1. wurtzite Al<sub>0.67</sub>Sc<sub>0.33</sub>N alloyed with B at 16.7% of the cation sites, (0001) film, biaxial strain ε = +1%, one quasi-random cation arrangement in an Al<sub>24</sub>Sc<sub>16</sub>B<sub>8</sub>N<sub>48</sub> cell: r²SCAN+rVV10 calculated density 3.341 g cm⁻³, effective polar phonon frequency (⊥ c) 585 cm⁻¹, effective polar phonon frequency parallel to c 425 cm⁻¹
2. hydrogen-occupied oxygen vacancy (one H) in a-In-Ga-Zn-O, metal atomic ratio In:Ga:Zn = 4:1:1, charge state +1, H–In bond lengths 2.02, 2.14 and 2.30 Å, nearest H–O distance 2.47 Å: r²SCAN (remark: a learned potential made the glass; this method's wavenumbers just missed their lab check) frequency of the highest harmonic H mode 1080 cm⁻¹, Q<sub>B</sub>(H) -0.51 e
3. gaseous InCl(OH2), name: aquachloroindium: ωB97X-D3(BJ) net Hirshfeld charge on the In atom 0.32 e, net Hirshfeld charge on the Cl atom -0.38 e, Hirshfeld charge on the aqua ligand 0.06 e
4. fluorinated monoclinic HfO<sub>2</sub>(001), with 7.6 bridging F per nm², after replacing 2.8 O per nm² by 2 F each, simulation cell with a 1.05 nm² cross-section parallel to the surface: r²SCAN+rVV10 (remark: a rebuilt layer, which a real surface needn't reach; the starting surface has a lower form) E<sub>HOMO</sub> of the slab (vs. vacuum level) -9.00 eV, LUMO energy of the slab with respect to the vacuum level -4.29 eV
5. bare Cu(111) slab, reaction CoCp2 → C10H9Co* + H* (by C-H scission; CoCp2 = bis(cyclopentadienyl)cobalt) at a full inhibitor layer of acetic acid (bound by AcOH → C2H3O2* + ½ H2; 6.7 per nm²), less one molecule per cell,, cell footprint 1.48 nm²: r²SCAN+rVV10 (remark: the inhibitors move aside, over an unknown barrier) interatomic distance between the reacting carbon and hydrogen atoms at the transition state 1.76 Å, interatomic distance between the reacting hydrogen and copper atoms at the transition state 1.53 Å, interatomic distance between the reacting carbon and copper atoms at the transition state 2.68 Å
6. pristine anatase TiO<sub>2</sub>(101), ordered monolayer of the alcohol C4H10O (R-OH → RO* + H*, R = butyl, H* on a surface anion), molecular coverage 3.45 nm⁻², 2 per periodic cell: rev-vdW-DF2 (remark: this kind of calculation missed its lab check; such tilts were far too large; protons moved, so the layer isn't quite the equation's product) average tail tilt angle from the surface normal 64 deg
7. rutile SnO2 (P42/mnm), Y on Sn's site, charge -1, no free-carrier scattering, 1e20 defects/cm³: PBEsol (partly with r²SCAN force constants) + T-matrix and Boltzmann transport (remark: the same calculation in r2SCAN missed its lab check on dopants that give free carriers; the defect's scattering is probably a little low) ⟨τ<sub>ph</sub>-def⁻¹⟩ at 1.5 THz (IFC perturbation only) 1.2 ns⁻¹, ⟨τ<sub>ph</sub>-def⁻¹⟩ at 2 THz (IFC perturbation only) 69 ns⁻¹, ⟨τ<sub>ph</sub>-def⁻¹⟩ at 3 THz (IFC perturbation only) 36 ns⁻¹, ⟨τ<sub>ph</sub>-def⁻¹⟩ at 4 THz (IFC perturbation only) 29 ns⁻¹, ⟨τ<sub>ph</sub>-def⁻¹⟩ at 6 THz (IFC perturbation only) 66 ns⁻¹, ⟨τ<sub>ph</sub>-def⁻¹⟩ at 8 THz (IFC perturbation only) 35 ns⁻¹
8. wurtzite GaN alloyed with La at 16.7% of the cation sites, (0001)-oriented film at -2% biaxial strain, single Ga<sub>40</sub>La<sub>8</sub>N<sub>48</sub> special quasirandom structure, monodomain: LDA (remark: the same calculation in r2SCAN+rVV10 missed its lab check) piezoelectric modulus d<sub>33</sub>,f of a laterally clamped film along the surface normal 2.40 pm/V
9. interstitial Ir in amorphous Ta<sub>2</sub>N, initial guess: largest voids, structure relaxed, mean across sites: PBEsol on r²SCAN geometries (remark: the same calculation in r2SCAN missed its lab check; a learned potential made the glass; other atoms move most in some hops; single hops understate the barrier to diffusion) activation energy of the lowest-barrier elementary jump 1.52 eV, dissolution energy at the saddle point of the lowest-barrier hop, relative to bulk Ir 0.80 eV
10. Se + H dissociation channel of the isolated SeH molecule: PBE0-D3(BJ)//ωB97X-D3(BJ) (remark: not checked against measurements) bond dissociation energy (BDE) at 0 K 3.18 eV
11. WCl<sub>5</sub> + SiF(OSiH<sub>3</sub>)<sub>3</sub> → WCl<sub>4</sub>F + SiCl(OSiH<sub>3</sub>)<sub>3</sub> transition state (gas phase), doublet path; second reactant: a molecular model of a fluoride; surface modeled: silica: ωB97X-D3(BJ) length of the breaking W–Cl bond 2.42 Å, breaking-bond W-Cl MBO 0.68, length of the breaking Si–F bond 1.85 Å, breaking-bond Si-F MBO 0.55, r_W–F (forming bond) 2.07 Å, BO_Mayer(W–F) of the forming bond 0.40
12. prereaction complex in the gas-phase formation of Mo(OSi(CH<sub>3</sub>)(OSiH<sub>3</sub>)<sub>2</sub>)(OH)F<sub>4</sub> from MoOF<sub>4</sub> and Si(OH)(CH<sub>3</sub>)(OSiH<sub>3</sub>)<sub>2</sub>, singlet; second reactant: a molecular model of a silanol beside a methyl; surface modeled: a low-k organosilicate: ωB97X-D3(BJ) entropy with respect to the infinitely separated reactants (298 K, 1 bar) -178.7 J/(mol K), sum of Hirshfeld atomic charges Σq over the fragment from reactant 1 -0.10 e
13. 3C-SiC (F-43m) with P on 6.25% of the C sites (3.0×10²¹ cm⁻³), periodic array of neutral dopants, at the undoped r2SCAN lattice, no spin-orbit coupling: r²SCAN (remark: not checked against measurements) E<sub>F</sub> − E<sub>CBM</sub> of the pure host at equal electron concentration with a homogeneous compensating background charge 0.963 eV
14. A15 BiNb<sub>3</sub>, r2SCAN-relaxed structure: r²SCAN + SOC + Boltzmann transport with a constant mean free path (remark: not checked against measurements) Δρ<sub>⊥</sub>/ρ<sub>0</sub> (orbital, averaged over three axes, Bλ = 100 T·nm) 5.9 %, Δρ<sub>⊥</sub>/ρ<sub>0</sub> (orbital, averaged over three axes, Bλ = 1000 T·nm) 120 %, orbital Δρ<sub>∥</sub>/ρ<sub>0</sub> averaged over three axes at Bℓ = 100 T·nm 2.2 %, orbital Δρ<sub>∥</sub>/ρ<sub>0</sub> averaged over three axes at Bℓ = 1000 T·nm 28 %
15. hydroxylated m-ZrO<sub>2</sub>(-111) at a bridging OH coverage of 4.5 nm⁻², C atom (in C4H12NSi; bonded to 2 H, N and C; one of 2 alike) of the adsorbed product of the step O-H* + SiH2(NEt2)2 → O-SiH2(NEt2)* + HNEt2, surface concentration Γ = 0.75 nm⁻²: r²SCAN+rVV10 (remark: the product may have lower forms) length of the shortest carbon–hydrogen bond 1.09 Å, maximum bond distance r<sub>max</sub>(C–H) 1.10 Å, r(C-N) 1.48 Å, C–C bond length 1.52 Å, height along the surface normal, measured from the adsorbate-free slab's topmost heavy atom 2.4 Å
16. Al (Fm-3m), Si-H pair (Si on Al's site and interstitial H), 108-site supercell: PBEsol on rescaled r²SCAN geometries (remark: not checked against measurements; takes r2SCAN's k-mesh correction, which is too large for this functional) binding energy E<sub>b</sub> in the most energetically favorable arrangement identified (positive values indicate attraction) 0.004 eV
17. clean RuO<sub>2</sub>(110) surface with an adsorbed Rh_2 cluster, lowest-energy structure found, unreacted with the surface: GGA-PBEsol (remark: the same calculation in r2SCAN+rVV10 missed its lab check; the slab's magnetism may be an artefact) formation energy per metal atom (reference: bulk metal) 2.11 eV, E<sub>bind</sub> per atom, free-atom reference (positive = stable) 4.56 eV
18. elementary step CH<sub>3</sub>CH(CH<sub>2</sub>)NC(CH<sub>2</sub>)N* → CH<sub>3</sub>C(CH<sub>2</sub>)NC(CH<sub>2</sub>)N* + H* at the Ni/Si-terminated (111) surface of NiSi: rev-vdW-DF2 (remark: not checked against measurements) Δ<sub>r</sub>E for separately adsorbed species -0.01 eV
19. gas-phase reaction Zr(NEtMe)(OMe)3 → ZrH(OMe)3 + MeN=CHMe: CCSD(T)//PBE0-D3(BJ) (remark: not checked against measurements; the saddle lies below the separated products) one-step activation enthalpy at 298 K 159.7 kJ mol⁻¹
20. unmodified molybdenum (110), ordered monolayer of the thiol C6H5F9S (R-SH → RS* + ½ H2, R = 1H,1H,2H,2H-perfluorohexyl), molecular coverage 2.38 nm⁻², 1 per periodic cell: rev-vdW-DF2 number of tail bonds in the gauche conformation 0 per cell, mean number of surface anchoring bonds 3 per molecule, avg. bond length, adsorbate S to substrate Mo 2.44 Å
21. two-atom system of uncharged Sc and W in free space, energies in the center-of-mass system, collision at zero impact parameter, lowest state found: scalar-relativistic Hartree-Fock (remark: not checked against measurements) distance of closest approach at 300 eV 0.845 Å, distance of closest approach at 1000 eV 0.618 Å, distance of closest approach at 3000 eV 0.4403 Å
22. underdense amorphous InGaZnO<sub>4</sub> of density 5.53 g/cm³, Zn atom (bonded to 4 O at 1.89 to 2.40 Å), no defects, quench #8: r²SCAN (remark: such values missed their lab check; a learned potential made the glass) C_Q(⁶⁷Zn) 41.1 MHz, quadrupolar asymmetry parameter η<sub>Q</sub> 0.38
23. (2×2)-O/Ru(0001) (0.25 ML, hcp hollow), surface Ru atom (bonded to O and 9 Ru, and to N of the adsorbate; 1.1 Å below the adsorbate-free surface's top heavy atom) beside the adsorbed product of the step SiMe3(NMe2) → SiMe3* + NMe2*, surface concentration Γ = 0.99 nm⁻²: r²SCAN on r²SCAN+rVV10 geometries (remark: the product may have lower forms) ground-state QTAIM charge of Ru 0.39 e, Ru Bader charge (core-hole state, incl. hole charge) 0.06 e
24. niobium mononitride (NbN) (P-6m2), interstitial hydrogen diffusion, parallel to [001] (direction of maximum diffusivity), quantum tunneling not included: r²SCAN + harmonic transition-state theory (remark: not checked against measurements) log₁₀ D (D in m²/s) at 100 °C -24.0, log₁₀ D (D in m²/s) at 400 °C -15.7, log₁₀ D (D in m²/s) at 800 °C -11.7, diffusion E<sub>a</sub> (local Arrhenius slope, 400 °C) 1.40 eV, log10 D<sub>0</sub> (D<sub>0</sub> in m²/s, T = 400 °C) -5.2